Calculated properties

formula & symmetry & system & method & remark & result \\
\hline
Mn6BGe2 & P-62m & - & v2-sregTM & - & near-Fermi-level density of states (DOS, window half-width ≈ 0.4 eV) 0.678 states/eV per atom; electron spin polarization in an energy window around EF 6.14 %; max. atomic spin moment ms 3.003 Bohr magnetons \\
Ti5Si3 & P63/mcm & - & PBEsol & - & near-Fermi-level density of states (DOS, window half-width ≈ 0.4 eV) 0.704 states/eV per atom \\
Bi2Te3-type indium(III) telluride & - & - & HSE03 & - & near-Fermi-level density of states (DOS, window half-width ≈ 0.4 eV) 0.259 states/eV per atom \\
Hf-Ti-W compound HfTiW₁₄ & Cmmm, no. 65 & neutral W-site vacancy (V_W) (site 4 of 6), 32-atom supercell & r²SCAN+SOC & - & near-Fermi-level density of states (DOS, window half-width ≈ 0.4 eV) 0.547 states/eV per atom \\
TiMoS2Se2 & P3m1 & neutral F interstitial, 24-atom cell & r²SCAN+D3(BJ) & doubtful: the cell, or its vacuum, may be too small for this result & near-Fermi-level density of states (DOS, window half-width ≈ 0.4 eV) 0.209 states/eV per atom \\
Hf5Ge3 & P63/mcm & La substituting for Hf (8-fold site), 1 in 20 & optPBE-vdW & - & near-Fermi-level density of states (DOS, window half-width ≈ 0.4 eV) 0.571 states/eV per atom \\
MoPt2 & Cmcm & - & PBEsol & - & near-Fermi-level density of states (DOS, window half-width ≈ 0.4 eV) 0.579 states/eV per atom \\
ytterbium magnesium germanide YbMgGe & Pnma, no. 62 & neutral Yb-site vacancy (V_Yb), 24-atom supercell & LAK & - & near-Fermi-level density of states (DOS, window half-width ≈ 0.4 eV) 0.343 states/eV per atom \\
Ti-Co-Ni-Al compound Ti₃Co₄Ni₂Al₃ & P4mm, no. 99 & neutral Ti antisite on the Ni site (Ti_Ni) (13-fold site), 48-atom supercell & r2SCAN & - & near-Fermi-level density of states (DOS, window half-width ≈ 0.4 eV) 0.621 states/eV per atom; electron spin polarization in an energy window around EF 14.71 % \\
Ni3Sn-type Ti₃In & - & Na dopant on a Ti site (Na_Ti), 5.56% Na doping & r²SCAN+rVV10 & - & near-Fermi-level density of states (DOS, window half-width ≈ 0.4 eV) 1.144 states/eV per atom \\
Ag-Cu compound AgCu₇ & Cmmm, no. 65 & - & AM05 & - & near-Fermi-level density of states (DOS, window half-width ≈ 0.4 eV) 0.294 states/eV per atom \\
Pt3SeS3Te2 & P3m1 & - & SG4 & - & near-Fermi-level density of states (DOS, window half-width ≈ 0.4 eV) 0.335 states/eV per atom \\
Mg3Cu2Zn2P4 & P-3m1 & Au substituting for Zn, 1 in 8 & HISS & - & near-Fermi-level density of states (DOS, window half-width ≈ 0.4 eV) 0.083 states/eV per atom \\
Mo1 Se3 Te1 Ti1 & P3m1, no. 156 & neutral Te antisite on the Ti site (Te_Ti), 24-atom supercell & r2SCAN & - & near-Fermi-level density of states (DOS, window half-width ≈ 0.4 eV) 0.271 states/eV per atom \\
Hf-Fe-Cu compound Hf₂Fe₂Cu & C2/c, no. 15 & - & PBEsol & - & near-Fermi-level density of states (DOS, window half-width ≈ 0.4 eV) 1.057 states/eV per atom \\
A15 Ti₃Pt & - & Bi dopant on a Ti site (Bi_Ti), 1 in every 24 substituted & AM05 & - & near-Fermi-level density of states (DOS, window half-width ≈ 0.4 eV) 1.180 states/eV per atom \\
Zr6NO & R-3 & neutral N vacancy, 32-atom cell & BLYP & - & near-Fermi-level density of states (DOS, window half-width ≈ 0.4 eV) 0.754 states/eV per atom \\
C1 Si4 & Imm2, no. 44 & As dopant on a Si site (As_Si) (site 2 of 5), 1 in every 40 substituted & PBEsol & doubtful: it relaxed to a cell whose proportions differ from the given one's by over 8% & near-Fermi-level density of states (DOS, window half-width ≈ 0.4 eV) 0.114 states/eV per atom \\
Y5Si3 & P63/mcm & Pd substituting for Y (8-fold site), 10% Pd & HISS & - & near-Fermi-level density of states (DOS, window half-width ≈ 0.4 eV) 0.359 states/eV per atom \\
Ba3Fe2SnO9 & P4/mmm & Zn substituting for Fe, 1 in 4 & PBEsol & - & near-Fermi-level density of states (DOS, window half-width ≈ 0.4 eV) 0.231 states/eV per atom; net spin magnetization integrated over the cell 10.01 Bohr magnetons; max. atomic spin moment ms 2.601 Bohr magnetons \\
Hf-Zr-Ir-Zn compound HfZrIr₄Zn₂ & P4/mmm, no. 123 & - & LDA & doubtful & near-Fermi-level density of states (DOS, window half-width ≈ 0.4 eV) 0.217 states/eV per atom \\
Ti5Re3 & Pmm2 & - & HSE06 & - & near-Fermi-level density of states (DOS, window half-width ≈ 0.4 eV) 0.759 states/eV per atom \\
TaWMo2Se8 & Cm & - & GFN1-xTB (tight binding) & - & near-Fermi-level density of states (DOS, window half-width ≈ 0.4 eV) 0.393 states/eV per atom \\
Ag-Cu compound Ag₆Cu & R3̄, no. 148 & neutral interstitial Ne atom (Neᵢ), 28-atom supercell & r2SCAN & - & near-Fermi-level density of states (DOS, window half-width ≈ 0.4 eV) 0.250 states/eV per atom \\
CoPt3Al4 & Im-3m & - & PBEsol & - & near-Fermi-level density of states (DOS, window half-width ≈ 0.4 eV) 0.450 states/eV per atom; electron spin polarization in an energy window around EF -24.04 %; highest Γ-point phonon frequency of the simulation cell 325.2 cm⁻¹; max. atomic spin moment ms 0.935 Bohr magnetons; ΔH_mix relative to CoAl (Pm3̄m) and PtAl (Pm3̄m) 28.13 meV/atom \\
Ca-Pd compound Ca₃Pd₂ & P4/mbm, no. 127 & neutral interstitial B atom (Bᵢ), 30-atom supercell & PBEsol & - & near-Fermi-level density of states (DOS, window half-width ≈ 0.4 eV) 0.488 states/eV per atom \\
magnesium vanadium oxide MgV₂O₄ & I4₁/amd, no. 141 & Ca dopant on a Mg site (Ca_Mg), 1 in every 4 substituted & r²SCAN+D3(BJ) & not the ground state & near-Fermi-level density of states (DOS, window half-width ≈ 0.4 eV) 0.392 states/eV per atom; electron spin polarization in an energy window around EF 99.88 %; net spin magnetization integrated over the cell 16 Bohr magnetons; max. atomic spin moment ms 1.664 Bohr magnetons \\
calcium lanthanum nitride Ca₂LaN₂ & R3̄m, no. 166 & neutral La-site vacancy (V_La), 35-atom supercell & rVV10 & doubtful: the average over energy may be far from the value at the Fermi level itself, and can even change the other way & near-Fermi-level density of states (DOS, window half-width ≈ 0.4 eV) 0.267 states/eV per atom \\
Sr-Cu-Ag-Zn compound Sr₄Cu₃AgZn₂ & Cm, no. 8 & - & BEEF-vdW & - & near-Fermi-level density of states (DOS, window half-width ≈ 0.4 eV) 0.549 states/eV per atom; ΔH_mix relative to Sr₂Cu₂Zn (Immm) and Sr₂Ag₂Zn (Immm) 2.117 meV/atom \\
C2 P2 Ti3 V1 & P3m1, no. 156 & - & HSE06 & - & near-Fermi-level density of states (DOS, window half-width ≈ 0.4 eV) 0.333 states/eV per atom \\
C1 La6 N2 O3 & C2/m, no. 12 & F dopant on an O site (F_O) (site 1 of 2), 11.1% F doping & HSE06 & - & near-Fermi-level density of states (DOS, window half-width ≈ 0.4 eV) 0.219 states/eV per atom \\
Cu-Zn compound Cu₄Zn₃ & R3̄, no. 148 & Al dopant on a Zn site (Al_Zn), 8.33% Al doping & optB88-vdW & - & near-Fermi-level density of states (DOS, window half-width ≈ 0.4 eV) 0.260 states/eV per atom \\